Crystal & Space group & Case & Theory & Remark & Distance between the Al-N neighbours that the load stretches most (at 0% tensile strain) [Å] & Distance between the Al-N neighbours that the load stretches most (at 1% tensile strain) [Å] & Distance between the Al-N neighbours that the load stretches most (at 2.5% tensile strain) [Å] & Distance between the Al-N neighbours that the load stretches most (at 5% tensile strain) [Å] & Distance between the Al-N neighbours that the load stretches most (at 7.5% tensile strain) [Å] & Distance between the Al-N neighbours that the load stretches most (at 10% tensile strain) [Å] \\
\hline
AlN & P63mc & ordered alloy with Ca on 1 of 8 Al sites, wurtzite structure, neutral Al7CaN8 cell of symmetry Cm, in tension along [0001], other stresses relaxed & r²SCAN & the cell distorts with no load, and only one orientation of that was followed & 1.946 & 1.959 & 1.981 & 2.027 & 2.090 & 2.177 \\